Relaxed structures from a DFT study of these cases:
- interstitial F in Nb (Im-3m)
- a neutral Nb vacancy in Nb (Im-3m)
- F trapped at a vacancy in Nb (Im-3m)
- F migration by the interstitial mechanism in Nb (Im-3m)

They can include metastable forms, forms that only their symmetry keeps from distorting, and reference structures, such as a clean host or a free molecule. Many lattices were held, and may come from another functional. Learned potentials proposed many of the starting structures, and made any amorphous part.

A supercell (1 F and 108 Nb atoms), relaxed in r2SCAN:
109
Lattice="9.9616 -9.9616 0 0 9.9616 -9.9616 9.9616 0 9.9616" pbc="T T T"
F 9.963 0 -8.3
Nb 8.271 1.691 -8.298
Nb 4.981 4.981 -8.301
Nb 1.691 8.273 -8.302
Nb 9.963 -3.307 -6.619
Nb 6.648 0.002 -6.622
Nb 13.27 0 -6.619
Nb 6.633 3.329 -6.637
Nb 9.961 3.315 -6.621
Nb 3.326 6.637 -6.636
Nb 9.955 0.009 -6.181
Nb 4.985 1.657 -4.98
Nb 1.656 4.992 -4.979
Nb 4.983 4.979 -4.986
Nb 8.306 4.978 -4.98
Nb 4.971 8.306 -4.979
Nb 8.271 -1.688 -4.891
Nb 11.649 -1.686 -4.893
Nb 8.268 1.695 -4.885
Nb 11.651 1.692 -4.89
Nb 6.64 -3.318 -3.306
Nb 9.963 -3.326 -3.278
Nb 13.282 -3.32 -3.302
Nb 6.633 0.001 -3.278
Nb 13.289 -0.001 -3.278
Nb 3.322 3.32 -3.334
Nb 6.644 3.319 -3.295
Nb 9.961 3.33 -3.278
Nb 13.28 3.323 -3.306
Nb 6.643 6.64 -3.335
Nb 9.961 0.002 -3.178
Nb 8.307 -4.989 -1.661
Nb 11.618 -4.987 -1.659
Nb 4.976 -1.656 -1.661
Nb 14.95 -1.656 -1.659
Nb 1.69 1.691 -1.749
Nb 4.977 1.652 -1.655
Nb 14.952 1.656 -1.661
Nb 8.31 4.985 -1.655
Nb 11.618 4.987 -1.661
Nb 8.272 8.273 -1.749
Nb 8.285 -1.675 -1.604
Nb 11.636 -1.673 -1.601
Nb 8.288 1.675 -1.594
Nb 11.638 1.678 -1.604
Nb 4.983 4.979 -1.649
Nb 9.961 -6.651 -0.02
Nb 3.329 -3.328 -0.003
Nb 6.64 -3.324 0.01
Nb 9.96 -3.343 0.02
Nb 13.284 -3.321 0.007
Nb 3.313 -0.001 -0.018
Nb 6.619 -0.001 0.027
Nb 9.962 0.002 0.025
Nb 13.307 0.003 0.02
Nb 16.614 0.001 -0.02
Nb 3.33 3.325 0.001
Nb 6.643 3.319 0.012
Nb 9.964 3.345 0.027
Nb 13.286 3.323 0.01
Nb 6.638 6.632 0.001
Nb 9.964 6.651 -0.018
Nb 11.65 -8.273 1.662
Nb 8.297 -5.01 1.659
Nb 11.625 -5.007 1.655
Nb 14.943 -4.98 1.66
Nb 4.951 -1.666 1.662
Nb 8.29 -1.67 1.661
Nb 11.63 -1.667 1.66
Nb 14.97 -1.663 1.655
Nb 18.236 -1.686 1.661
Nb 4.953 1.663 1.666
Nb 8.293 1.67 1.662
Nb 11.634 1.674 1.661
Nb 14.973 1.666 1.659
Nb 8.299 5.01 1.666
Nb 11.628 5.013 1.662
Nb 13.286 -6.631 3.32
Nb 6.637 -3.321 3.311
Nb 9.96 -3.341 3.295
Nb 13.28 -3.318 3.309
Nb 16.594 -3.323 3.321
Nb 6.616 -0.001 3.302
Nb 9.961 0.002 3.298
Nb 13.304 0.002 3.295
Nb 6.64 3.323 3.314
Nb 9.964 3.347 3.302
Nb 13.283 3.325 3.312
Nb 8.285 -1.674 4.926
Nb 11.635 -1.672 4.916
Nb 8.286 1.676 4.923
Nb 11.637 1.678 4.926
Nb 14.935 -8.305 4.98
Nb 11.614 -4.982 4.976
Nb 14.941 -4.978 4.97
Nb 18.267 -4.972 4.981
Nb 14.945 -1.652 4.976
Nb 9.961 0.002 6.501
Nb 16.603 -6.641 6.623
Nb 9.962 -3.326 6.6
Nb 13.28 -3.317 6.616
Nb 6.633 0.002 6.6
Nb 13.289 0 6.6
Nb 9.96 3.33 6.6
Nb 18.235 -8.272 8.215
Nb 11.654 -1.691 8.207
Nb 14.941 -4.978 8.306
Nb 9.967 -0.004 9.503
Nb 16.598 -6.635 9.958

A supercell (1 F and 107 Nb atoms), relaxed in r2SCAN:
108
Lattice="9.9616 -9.9616 0 0 9.9616 -9.9616 9.9616 0 9.9616" pbc="T T T"
F 9.966 -0.004 -8.635
Nb 8.322 1.641 -8.314
Nb 4.986 4.976 -8.324
Nb 1.646 8.317 -8.311
Nb 9.965 -3.303 -6.634
Nb 6.661 0.002 -6.637
Nb 13.264 -0.003 -6.634
Nb 6.638 3.323 -6.641
Nb 9.96 3.301 -6.637
Nb 3.329 6.633 -6.643
Nb 9.96 0.001 -6.375
Nb 4.978 1.655 -4.979
Nb 1.657 4.976 -4.977
Nb 4.985 4.976 -4.996
Nb 8.306 4.983 -4.979
Nb 4.985 8.304 -4.977
Nb 8.286 -1.675 -4.935
Nb 11.635 -1.674 -4.934
Nb 8.29 1.672 -4.928
Nb 11.636 1.676 -4.935
Nb 9.96 -3.33 -3.295
Nb 3.295 0 -3.296
Nb 6.631 0.002 -3.288
Nb 13.292 0.002 -3.295
Nb 3.321 3.311 -3.327
Nb 6.645 3.316 -3.311
Nb 9.96 3.33 -3.288
Nb 3.323 6.638 -3.317
Nb 6.65 6.641 -3.327
Nb 9.963 -0.002 -3.233
Nb 8.288 -5.007 -1.677
Nb 11.628 -5.011 -1.677
Nb 4.953 -1.671 -1.671
Nb 14.973 -1.666 -1.677
Nb 4.955 1.661 -1.664
Nb 14.969 1.674 -1.677
Nb 4.983 4.978 -1.668
Nb 8.301 5.006 -1.664
Nb 11.632 5.009 -1.671
Nb 8.293 -1.671 -1.627
Nb 11.63 -1.668 -1.628
Nb 1.594 1.597 -1.616
Nb 8.3 1.662 -1.615
Nb 11.632 1.669 -1.626
Nb 8.364 8.367 -1.617
Nb 9.959 -6.6 0.001
Nb 3.303 -3.303 0
Nb 6.639 -3.324 -0.006
Nb 9.959 -3.333 0.008
Nb 13.283 -3.321 -0.011
Nb 3.366 -0.005 0.007
Nb 6.635 -0.007 0.021
Nb 9.965 -0.004 0.036
Nb 13.295 0.003 0.008
Nb 16.562 0.003 0.001
Nb 3.298 3.294 -0.008
Nb 6.646 3.315 -0.006
Nb 9.968 3.327 0.021
Nb 13.285 3.322 -0.006
Nb 9.967 6.596 0.007
Nb 6.668 6.664 -0.008
Nb 14.943 -4.981 1.629
Nb 18.284 -1.643 1.65
Nb 11.605 -8.322 1.65
Nb 8.287 -5.011 1.666
Nb 11.627 -5.008 1.656
Nb 4.958 -1.676 1.672
Nb 8.299 -1.671 1.674
Nb 11.627 -1.665 1.667
Nb 14.969 -1.665 1.656
Nb 4.955 1.67 1.672
Nb 8.299 1.663 1.675
Nb 11.632 1.663 1.674
Nb 14.972 1.674 1.666
Nb 8.292 5.007 1.672
Nb 11.637 5.004 1.672
Nb 13.282 -6.628 3.307
Nb 6.645 -3.324 3.313
Nb 9.963 -3.325 3.321
Nb 13.275 -3.313 3.297
Nb 16.59 -3.32 3.307
Nb 6.636 -0.002 3.326
Nb 9.96 0.001 3.322
Nb 13.287 -0.001 3.321
Nb 6.639 3.323 3.306
Nb 9.963 3.326 3.326
Nb 13.285 3.317 3.314
Nb 14.933 -4.972 4.948
Nb 14.94 -8.301 4.974
Nb 11.611 -4.977 4.976
Nb 18.262 -4.978 4.974
Nb 8.29 -1.667 5.001
Nb 11.625 -1.663 4.992
Nb 14.938 -1.65 4.975
Nb 8.289 1.672 4.993
Nb 11.628 1.672 5.001
Nb 13.278 -6.633 6.635
Nb 16.599 -6.637 6.622
Nb 13.272 -3.31 6.618
Nb 16.595 -3.317 6.635
Nb 9.959 0.003 6.585
Nb 16.624 -9.953 6.659
Nb 19.914 -6.662 6.659
Nb 9.962 -3.295 6.666
Nb 18.311 -8.349 8.336
Nb 14.935 -4.974 8.285
Nb 11.57 -1.607 8.348
Nb 16.622 -6.661 9.95
